Simulation summary

titanium monosilicide in Pnma, Pt impurity, rich limits set by the pure elements or spontaneous vacancies, ignoring other compounds
functional: optB86b-vdW on r²SCAN geometries
remark: the same calculation in r2SCAN missed its lab check
equilibrium activation energy for diffusion by the Ti vacancy mechanism, relative to its most stable site (Ti-rich limit): 8.91 eV
equilibrium activation energy for diffusion by the Ti vacancy mechanism, relative to its most stable site (Si-rich limit): 4.40 eV